DFT results

Ni2Si in Pnma, Bi migration by the vacancy mechanism, starting from Bi on Ni's site and a vacancy of Ni, whose lowest pair has Bi moved to Si's site, axes b < a < c | DFT (r2SCAN) | Bader charge on Bi in the most stable configuration: 0.35 e | magnetic moment of Bi in the lowest-energy state: 0 μB | ground-state relaxation volume: 11.3 Å3 | shortest Bi-Ni distance in the lowest-energy state: 2.47 Å | shortest Bi-Si distance in the lowest-energy state: 2.97 Å
tantalum in Im3̄m, Bi_{Ta} | DFT (r2SCAN) | q_Bader(Bi): -0.86 e | Bi site moment, m(Bi): 0 μB | relaxation volume: 6.3 Å3 | shortest Bi-Ta interatomic distance: 2.98 Å
titanium disilicide in Fddd, Bi diffusing by the vacancy mechanism, on Si's site, paired with a vacancy of Si, axes a < b < c | DFT (r2SCAN) | Bader atomic charge of bismuth in the transition-state configuration: -0.43 e | m_Bi at the TS: 0 μB | V_rel (saddle point): 17.5 Å3 | minimum Bi-Ti distance at the transition state: 2.65 Å | minimum Bi-Si distance at the transition state: 2.72 Å
cobalt disilicide in Fm3̄m, Bi diffusing by the vacancy mechanism, on Si's site, paired with a vacancy of Si | DFT (r2SCAN) | Bader charge on Bi in the most stable configuration: 0.38 e | magnetic moment of Bi in the lowest-energy state: 0 μB | ground-state relaxation volume: 4.3 Å3 | shortest Bi-Co distance in the lowest-energy state: 2.73 Å | shortest Bi-Si distance in the lowest-energy state: 2.87 Å
interstitial Bi in amorphous Ti₃₅Al₁₅N₅₀, relaxed from the largest voids, mean over sites | DFT (r2SCAN) (remark: a learned potential made the glass) | Bader partial charge of bismuth at the transition state of the lowest-activation-energy hop: -0.38 e | volume enclosed by the zero-flux surfaces around Bi at the lowest-barrier hop's saddle point: 30.3 Å3 | magnetic moment of Bi at the saddle point of the jump with the lowest migration barrier: 0 μB | nearest-neighbor distance of Bi at the saddle point of the lowest-barrier hop: 2.48 Å
AlTi₂N in P6₃/mmc, Bi_{Ti} | DFT (r2SCAN) | q_Bader(Bi): -1.15 e | Bi site moment, m(Bi): 0 μB | relaxation volume: 12.4 Å3 | shortest Bi-Al interatomic distance: 2.67 Å | shortest Bi-N interatomic distance: 2.92 Å | shortest Bi-Ti interatomic distance: 3.12 Å
an extra Bi atom in amorphous W64B20N16, relaxed from the largest voids, mean over sites | DFT (r2SCAN) (remark: a learned potential made the glass) | Bader partial charge of bismuth at the transition state of the lowest-activation-energy hop: 0.06 e | volume enclosed by the zero-flux surfaces around Bi at the lowest-barrier hop's saddle point: 21.7 Å3 | magnetic moment of Bi at the saddle point of the jump with the lowest migration barrier: 0 μB | nearest-neighbor distance of Bi at the saddle point of the lowest-barrier hop: 2.48 Å